DFT results

Task: estimate the optB86b-vdW on r²SCAN geometries result for magnesium diffusing by the vacancy mechanism in V2AlC (space group P63/mmc) (on the Al sublattice, in a pair with one Al vacancy) (remark: the same calculation in r2SCAN missed its lab check).
Answer: extrinsic diffusion activation energy (fixed vacancy concentration) 0.86 eV

Q: What does RPBE on r²SCAN geometries give for beryllium diffusing by the vacancy mechanism in Ru2Al3 (space group I4/mmm) (on the Ru sublattice, in a pair with one Ru vacancy) (remark: the same calculation in r2SCAN missed its lab check)?
A: The extrinsic diffusion activation energy (fixed vacancy concentration) is 2.50 eV.

Q: What does DFT (r2SCAN) give for nickel diffusing by the vacancy mechanism in TaB2 (space group P6/mmm) (on the Ta sublattice, in a pair with one Ta vacancy) (remark: this method missed its lab check; the ideal crystal is unstable in this method)?
A: The extrinsic diffusion activation energy (fixed vacancy concentration) is 4.91 eV.

Task: estimate the DFT (r2SCAN) result for gallium diffusing by the vacancy mechanism in WC (space group P-6m2) (on the C sublattice, in a pair with one C vacancy) (remark: this method missed its lab check).
Answer: extrinsic diffusion activation energy (fixed vacancy concentration) 3.11 eV